otherwise H-covered Si(001)-2×1 with rebonded SB steps, reaction GeH4(g) → GeH3* + H* (dissociative adsorption) at the two atoms of the upper terrace's last dimer (bare Si and bare Si), 4.73 nm² cell; transition-state theory on rev-vdW-DF2//r2SCAN+rVV10 (remark: r2SCAN+rVV10 missed its lab check on barriers); log rate (base 10, s⁻¹ per free site) with the gas at 1 Torr as the initial state, at 400 °C 2.0; log rate (base 10, s⁻¹ per free site) with the gas at 1 Torr as the initial state, at 600 °C 2.2; log rate (base 10, s⁻¹ per free site) with the gas at 1 Torr as the initial state, at 800 °C 2.4; log rate (base 10, s⁻¹ per free site) with the gas at 1 Torr as the initial state, at 1000 °C 2.5; log10[k(400 °C)/s⁻¹], starting from the adsorbed state 10.1
α-cristobalite SiO₂(101) with 4.9 single Si-OH groups per nm², reaction OH* + EtSH → SEt* + H2O (surface group's replacement), periodic surface cell, 1.63 nm²; transition-state theory on HSE06-D3(BJ)//r2SCAN+rVV10 (remark: not checked against measurements); log rate (base 10, s⁻¹ per free site) with the gas at 1 Torr as the initial state, at 100 °C -12.3; log rate (base 10, s⁻¹ per free site) with the gas at 1 Torr as the initial state, at 200 °C -9.6; log rate (base 10, s⁻¹ per free site) with the gas at 1 Torr as the initial state, at 300 °C -7.9; log rate (base 10, s⁻¹ per free site) with the gas at 1 Torr as the initial state, at 400 °C -6.6; log10[k(100 °C)/s⁻¹], starting from the adsorbed state -8.9; log10[k(200 °C)/s⁻¹], starting from the adsorbed state -4.5
Si0.5Ge0.5(100)-(2×1), with one F on each dimer atom, etch step (*Si)2SiF2 + HF(g) → (*Si)SiF3 + *SiH (HF breaking the Si-Si back bond; once the site has reacted with 1 F2), at the Si that starts bonded to F at 1.59, F at 1.59, Si at 2.33 and Si at 2.34 Å, whose 2.34 Å bond breaks, 1.22 nm² cell; transition-state theory on r2SCAN+rVV10 (remark: this method missed its lab check on barriers; one random arrangement of the alloy); log10 of the rate of passage through the TS in s⁻¹ per free site from the gas-phase reactant at 1 Torr and 25 °C -13.0; log10 of the rate of passage through the TS in s⁻¹ per free site from the gas-phase reactant at 1 Torr and 250 °C -6.4; log10 of the rate of passage through the TS in s⁻¹ per free site from the gas-phase reactant at 1 Torr and 600 °C -2.8; log base 10 of the per-second reaction rate constant of the adsorbed species at 25 °C -11.7; log base 10 of the per-second reaction rate constant of the adsorbed species at 250 °C -1.6; log base 10 of the per-second reaction rate constant of the adsorbed species at 600 °C 3.8